{"formula": "cubic Au3 Se4 V1", "sg": "P-43m", "case": "S_Se defect, 1 in 16", "xc": "AM05", "remark": "doubtful: it includes the strain energy of another functional's geometry", "substitution energy [eV]": -0.35}
{"formula": "Hf3Ta2NbC6", "sg": "P-1", "case": "P substituting for C (next to 3 Hf, 2 Nb and 1 Ta), 1 in 12", "xc": "HSE06", "substitution energy [eV]": 1.42}
{"formula": "Mg5GaSn", "sg": "P4/mmm", "case": "In substituting for Ga, 1 in 8", "xc": "PET-MAD-S 1.6 (machine-learned potential)", "substitution energy [eV]": 0.27}
{"formula": "rhombohedral bismuth iron oxide", "case": "Zn_Bi defect, 1 in 6", "xc": "r²SCAN", "substitution energy [eV]": 1.16}
{"formula": "cubic Rh1 Sn2", "sg": "Fm-3m", "case": "Al_Sn defect, 1 in 16", "xc": "r²SCAN", "substitution energy [eV]": -0.29}
{"formula": "gamma-TiAl", "sg": "P4/mmm", "case": "Zr substituting for Ti, 1 in 16", "xc": "r2SCAN+SOC", "remark": "doubtful: it includes the strain energy of another functional's geometry", "substitution energy [eV]": 0.10}
{"formula": "SrMnP", "sg": "P4/nmm", "case": "Re substituting for Mn, 1 in 8", "xc": "r2SCAN+rVV10", "remark": "doubtful", "substitution energy [eV]": -0.85}
{"formula": "Ta2Co", "sg": "I4/mcm", "case": "In substituting for Ta, 1 in 16", "xc": "HSE06", "substitution energy [eV]": 0.93}